Simulation summary

crystal & space group & functional & remark & energy of mixing from LaSe and LaO in the Fm-3m structure [meV/atom] \\
\hline
La2SeO & P4/mmm & DFT-PBEsol & doubtful: the cell and its end members may not have kept one structure & 385.4 \\